HSE06 on r²SCAN+rVV10 geometries gives the antipolar Pbca phase of Hf0.5Zr0.5O2 with Sr substituted on 3.12% of the cation sites and 1.56% of the O sites vacant for charge compensation (clamped to the polar phase's (111) plane at 0% biaxial strain, in its own lowest orientation, one quasi-random Zr16Hf15SrO63 cell) (remark: not checked against measurements) a ΔE_HOMO relative to the polar Pca2_1 film, aligned at the anions of -0.10 eV and an anion-aligned conduction band edge, with the polar Pca21 film's conduction band edge as zero of 0.32 eV. HSE06 on r²SCAN+rVV10 geometries predicts that polar o-ZrO2 with 6.25% of the cations replaced by La and 1.56% of the O sites left vacant as compensation (clamped to the polar phase's (001) plane at 0% biaxial strain, in its own lowest orientation, one quasi-random Zr30La2O63 cell) (remark: not checked against measurements) has a ΔE_HOMO relative to the polar Pca2_1 film, aligned at the anions of 0.00 eV and an anion-aligned conduction band edge, with the polar Pca21 film's conduction band edge as zero of 0.00 eV. HSE06 on r²SCAN+rVV10 geometries predicts that the antipolar Pbca phase of Hf0.5Zr0.5O2 with Ba substituted on 3.12% of the cation sites and 1.56% of the O sites vacant for charge compensation (clamped to the polar phase's (111) plane at -3% biaxial strain, in its own lowest orientation, one quasi-random Zr16Hf15BaO63 cell) (remark: not checked against measurements) has a ΔE_HOMO relative to the polar Pca2_1 film, aligned at the anions of -0.06 eV and an anion-aligned conduction band edge, with the polar Pca21 film's conduction band edge as zero of 0.06 eV. HSE06 on r²SCAN+rVV10 geometries gives antipolar orthorhombic (Pbca) Hf0.5Zr0.5O2 with N on 3.12% of the anion sites and compensating vacancies on 1.56% of the O sites (clamped to the polar phase's (111) plane at +2% biaxial strain, in its own lowest orientation, one quasi-random Hf16Zr16O61N2 cell) (remark: not checked against measurements) a ΔE_HOMO relative to the polar Pca2_1 film, aligned at the anions of -0.03 eV and an anion-aligned conduction band edge, with the polar Pca21 film's conduction band edge as zero of -0.05 eV. HSE06 on r²SCAN+rVV10 geometries gives Gd-doped m-Hf0.5Zr0.5O2 (P21/c), 12.5 cat% Gd, with 3.12% compensating O vacancies (clamped to the polar phase's (001) plane at +2% biaxial strain, in its own lowest orientation, one quasi-random Hf14Zr14Gd4O62 cell) (remark: not checked against measurements; 4f levels left out) a ΔE_HOMO relative to the polar Pca2_1 film, aligned at the anions of 0.01 eV and an anion-aligned conduction band edge, with the polar Pca21 film's conduction band edge as zero of -0.01 eV. HSE06 on r²SCAN+rVV10 geometries predicts that monoclinic (P21/c) ZrO2 (clamped to the polar phase's (011) plane at +2% biaxial strain, in its own lowest orientation) (remark: not checked against measurements) has a ΔE_HOMO relative to the polar Pca2_1 film, aligned at the anions of -0.16 eV and an anion-aligned conduction band edge, with the polar Pca21 film's conduction band edge as zero of -0.11 eV. HSE06 on r²SCAN+rVV10 geometries predicts that tetragonal P42/nmc Hf0.5Zr0.5O2 (clamped to the polar phase's (011) plane at -3% biaxial strain, in its own lowest orientation, one quasi-random Hf16Zr16O64 cell) (remark: not checked against measurements; the tetragonal cell is distorted, and is tetragonal only on average) has a ΔE_HOMO relative to the polar Pca2_1 film, aligned at the anions of -0.23 eV and an anion-aligned conduction band edge, with the polar Pca21 film's conduction band edge as zero of 0.01 eV. HSE06 on r²SCAN+rVV10 geometries predicts that polar o-Hf0.5Zr0.5O2 with 12.5% of the cations replaced by Sc and 3.12% of the O sites left vacant as compensation (clamped to the polar phase's (001) plane at -2% biaxial strain, in its own lowest orientation, one quasi-random Hf14Zr14Sc4O62 cell) (remark: not checked against measurements; the polar phase is strongly distorted) has a ΔE_HOMO relative to the polar Pca2_1 film, aligned at the anions of -0.12 eV and an anion-aligned conduction band edge, with the polar Pca21 film's conduction band edge as zero of -0.19 eV. HSE06 on r²SCAN+rVV10 geometries gives Sc-doped m-HfO2 (P21/c), 12.5 cat% Sc, with 3.12% compensating O vacancies (clamped to the polar phase's (001) plane at +2% biaxial strain, in its own lowest orientation, one quasi-random Hf28Sc4O62 cell) (remark: not checked against measurements) a ΔE_HOMO relative to the polar Pca2_1 film, aligned at the anions of 0.15 eV and an anion-aligned conduction band edge, with the polar Pca21 film's conduction band edge as zero of -0.25 eV. HSE06 on r²SCAN+rVV10 geometries predicts that the antipolar Pbca phase of Hf0.5Zr0.5O2 with La substituted on 12.5% of the cation sites and 3.12% of the O sites vacant for charge compensation (clamped to the polar phase's (001) plane at +2% biaxial strain, in its own lowest orientation, one quasi-random Hf14Zr14La4O62 cell) (remark: not checked against measurements; the polar phase is strongly distorted) has a ΔE_HOMO relative to the polar Pca2_1 film, aligned at the anions of -0.01 eV and an anion-aligned conduction band edge, with the polar Pca21 film's conduction band edge as zero of 0.06 eV. HSE06 on r²SCAN+rVV10 geometries gives monoclinic Hf0.5Zr0.5O2 (P21/c) alloyed with Ce at 12.5% of the metal sites (clamped to the polar phase's (001) plane at -2% biaxial strain, in its own lowest orientation, one quasi-random Hf14Zr14Ce4O64 cell) (remark: not checked against measurements; the monoclinic phase is strongly distorted) a ΔE_HOMO relative to the polar Pca2_1 film, aligned at the anions of -0.18 eV and an anion-aligned conduction band edge, with the polar Pca21 film's conduction band edge as zero of -0.01 eV. HSE06 on r²SCAN+rVV10 geometries predicts that P21/c HfO2 with 6.25% of the cations replaced by La and 6.25% by Nb (clamped to the polar phase's (001) plane at 0% biaxial strain, in its own lowest orientation, one quasi-random Hf28La2Nb2O64 cell) (remark: not checked against measurements) has a ΔE_HOMO relative to the polar Pca2_1 film, aligned at the anions of 0.00 eV and an anion-aligned conduction band edge, with the polar Pca21 film's conduction band edge as zero of -0.03 eV. HSE06 on r²SCAN+rVV10 geometries predicts that Y-doped tetragonal (P42/nmc) HfO2 with Y on 6.25% of cation sites and compensating vacancies on 1.56% of O sites (clamped to the polar phase's (111) plane at +2% biaxial strain, in its own lowest orientation, one quasi-random Hf30Y2O63 cell) (remark: not checked against measurements; the tetragonal cell is distorted, and is tetragonal only on average) has a ΔE_HOMO relative to the polar Pca2_1 film, aligned at the anions of -0.04 eV and an anion-aligned conduction band edge, with the polar Pca21 film's conduction band edge as zero of 0.89 eV. HSE06 on r²SCAN+rVV10 geometries predicts that Ca-doped tetragonal (P42/nmc) Hf0.5Zr0.5O2 with Ca on 6.25% of cation sites and compensating vacancies on 3.12% of O sites (clamped to the polar phase's (001) plane at -2% biaxial strain, in its own lowest orientation, one quasi-random Hf15Zr15Ca2O62 cell) (remark: not checked against measurements; the tetragonal cell is distorted, and is tetragonal only on average) has a ΔE_HOMO relative to the polar Pca2_1 film, aligned at the anions of 0.05 eV and an anion-aligned conduction band edge, with the polar Pca21 film's conduction band edge as zero of 0.41 eV. HSE06 on r²SCAN+rVV10 geometries gives polar orthorhombic (Pca21) ZrO2 with Ce on 12.5% of the cation sites (clamped to the polar phase's (001) plane at -2% biaxial strain, in its own lowest orientation, one quasi-random Zr28Ce4O64 cell) (remark: not checked against measurements) a ΔE_HOMO relative to the polar Pca2_1 film, aligned at the anions of -0.05 eV and an anion-aligned conduction band edge, with the polar Pca21 film's conduction band edge as zero of -0.13 eV. HSE06 on r²SCAN+rVV10 geometries predicts that the antipolar Pbca phase of ZrO2 with Nd substituted on 6.25% of the cation sites and 1.56% of the O sites vacant for charge compensation (clamped to the polar phase's (001) plane at 0% biaxial strain, in its own lowest orientation, one quasi-random Zr30Nd2O63 cell) (remark: not checked against measurements; 4f levels left out) has a ΔE_HOMO relative to the polar Pca2_1 film, aligned at the anions of -0.08 eV and an anion-aligned conduction band edge, with the polar Pca21 film's conduction band edge as zero of 0.05 eV. HSE06 on r²SCAN+rVV10 geometries gives Y-doped tetragonal (P42/nmc) Hf0.5Zr0.5O2 with Y on 12.5% of cation sites and compensating vacancies on 3.12% of O sites (clamped to the polar phase's (001) plane at 0% biaxial strain, in its own lowest orientation, one quasi-random Hf14Zr14Y4O62 cell) (remark: not checked against measurements; the tetragonal cell is distorted, and is tetragonal only on average) a ΔE_HOMO relative to the polar Pca2_1 film, aligned at the anions of -0.07 eV and an anion-aligned conduction band edge, with the polar Pca21 film's conduction band edge as zero of 0.15 eV. HSE06 on r²SCAN+rVV10 geometries gives Ce-substituted Pbca HfO2 (antipolar orthorhombic), Ce/(all cations) = 12.5% (clamped to the polar phase's (111) plane at 0% biaxial strain, in its own lowest orientation, one quasi-random Hf28Ce4O64 cell) (remark: not checked against measurements) a ΔE_HOMO relative to the polar Pca2_1 film, aligned at the anions of -0.10 eV and an anion-aligned conduction band edge, with the polar Pca21 film's conduction band edge as zero of -0.01 eV.